First-principles data

Formula, System, Theory, Remark, Result
substitutional fluorine impurity (F_O) in amorphous In-Ga-Zn-O of composition In:Ga:Zn = 3:1:1, "oxygen site, original nearest neighbors: Ga 1.83 Å, In 2.07 Å, In 2.20 Å", DD-PBE0, a learned potential made the glass; not checked against measurements; one site in one model, "incorporation energy of ½F2 into the O vacancy (initial charge 0, final charge +1, Fermi energy at the CBM, negative if exothermic) -3.58 eV; incorporation energy of ½F2 into the O vacancy (initial charge +2, final charge +1, Fermi energy at the CBM, negative if exothermic) -4.41 eV"
one N atom replacing one O atom in amorphous In-Zn oxide (In:Zn atomic ratio 1:2), avg. over sites, HSE06, "a learned potential made the glass; not checked against measurements, and a related check on crystals missed", "incorporation energy of ½N2 into the O vacancy (initial charge 0, final charge -1, Fermi energy at the CBM, negative if exothermic) 1.10 eV; incorporation energy of ½N2 into the O vacancy (initial charge +2, final charge -1, Fermi energy at the CBM, negative if exothermic) 1.28 eV"
substitutional fluorine impurity (F_O) in amorphous InGaZnO4 prepared by melt quenching at 270 K/ps, "oxygen site, original nearest neighbors: Ga 1.82 Å, In 2.14 Å, In 2.32 Å", r2SCAN, a learned potential made the glass; not checked against measurements; one site in one model, "incorporation energy of ½F2 into the O vacancy (initial charge 0, final charge +1, Fermi energy at the CBM, negative if exothermic) -4.58 eV; incorporation energy of ½F2 into the O vacancy (initial charge +2, final charge +1, Fermi energy at the CBM, negative if exothermic) -4.14 eV"
one N atom replacing one O atom in amorphous In-Ga oxide (In:Ga atomic ratio 3:1), "avg. of 3 sites, 1 In + 2 Ga around the substituted O position", HSE06, "a learned potential made the glass; not checked against measurements, and a related check on crystals missed", "incorporation energy of ½N2 into the O vacancy (initial charge +2, final charge -1, Fermi energy at the CBM, negative if exothermic) 1.14 eV"